First-principles data

r²SCAN with independent particles and HSE06's gap, at long wavelengths predicts that LaSn3NbW3O16 (space group P1) has an independent-particle birefringence Δn in the long-wavelength limit of 0.096 and an index of refraction n(λ → ∞) at the independent-particle level of 2.16.
r2SCAN meta-GGA predicts that Ag4CdSn (space group Amm2, No. 38) has a spin polarization of the current (negative for minority spin) of 0.00 %, a smallest unscreened plasma frequency for any polarisation direction of 6.73 eV, a maximum plasma frequency over all directions of 7.83 eV, a ρλ product of 11.3 10⁻¹⁶ Ω m², a product of bulk resistivity and mean free path along the most favourable axis of 10.1 10⁻¹⁶ Ω m² and a (ρλ)_max (worst axis) of 12.2 10⁻¹⁶ Ω m².
r²SCAN+rVV10 gives the (310) surface of MgSc2S4 (space group Fd-3m) a surface energy γ of 0.9 J m-2.
r2SCAN meta-GGA predicts that Sc3ZnB4 (space group Pmmm) has a formation energy of -0.7 eV/atom.
r²SCAN+U predicts that KNaNi2O4 (space group C2/m, No. 12) has a calculated direct gap E_g^dir of 1.09 eV.
r2SCAN meta-GGA predicts that BaLa2S2F4 (space group I4/mmm, No. 139) has a calculated density of 5.34 g/cm³, an energy above the convex hull of competing phases of 33 meV/atom and an E_coh per atom of 5.80 eV/atom.
r²SCAN+rVV10 gives MnAlSi (space group Fdd2, No. 43) a calculated energy band gap of 0.6 eV.
r2SCAN meta-GGA gives the (001) surface of MoNiB2 (space group Pnma) (no spin) an electron work function of 5.0 eV.
r2SCAN meta-GGA gives FeCoNiSi2P4 (space group P-1) (remark: the magnetic order is undecided) a largest atom-resolved magnetic moment of 0.22 μB, a magnetization of 0.00 T, an absolute value of the spin polarization at E_F of 0.00 % and a lowest energy among non-FM spin configurations, referenced to FM of -1.2 meV per magnetic atom.
r2SCAN meta-GGA gives Na2MgNbS2F3 (space group P-6m2, No. 187) a shear modulus of elasticity of 42 GPa and a Young's modulus (Y) of 106 GPa.
r²SCAN+rVV10 predicts that Fe2HfGe (space group Fm-3m) has a shear modulus of elasticity of 129 GPa and a Young's modulus (Y) of 323 GPa.
HSE06 hybrid DFT predicts that Mg2SbN3 (space group Imm2, No. 44) has a calculated direct gap E_g^dir of 2.16 eV and a calculated E_gap with SO coupling of 2.04 eV.